DFT-r2SCAN gives Al4Si3GeO14 (space group R-3m) a volume of 8.6 A^3/atom. DFT-r2SCAN predicts that ScTa2Ga4 (space group I4/mmm) ((001) biaxial strain, ε = +0.75%) has a volume of 17.3 A^3/atom. DFT-PBEsol predicts that Sc4CoPd2Zn (space group R-3m) has a volume of 16.9 A^3/atom. SOGGA predicts that Ga5Al3P8 (space group Amm2) (ε_[001] = -3%, uniaxial) has a volume of 19.8 A^3/atom. SevenNet-0 (machine-learned potential) gives GdSH (space group P4/nmm) (external pressure of 2 GPa) a volume of 15.7 A^3/atom. SevenNet-0 (machine-learned potential) predicts that RbReF6 (space group Fm-3m) has a volume of 26.4 A^3/atom. rev-vdW-DF2 predicts that PtTe2O6F2 (space group P-3) has a volume of 14.4 A^3/atom. DFT-r2SCAN predicts that MnNi5Ga6 (space group Immm) ((001) biaxial strain, ε = -1%) (remark: not the ground state; doubtful: it relaxed to a cell whose proportions differ from the given one's by over 8%) has a volume of 12.2 A^3/atom. PET-OMat-S (machine-learned potential) gives In3Al2P2Sb3 (space group R3m) (ε_[1-100] = -1.2%, uniaxial) a volume of 29.6 A^3/atom. DFT-HSE06 predicts that Co6GaAl5 (space group Cmmm) ((001) biaxial strain, ε = -0.5%) has a volume of 11.1 A^3/atom. DFT-r2SCAN predicts that Ni2AgSn6 (space group C2/m) (-0.75% biaxial strain in the (001) plane) has a volume of 21.5 A^3/atom. LAK gives Cs3SbO4 (space group Imm2) a volume of 26.5 A^3/atom.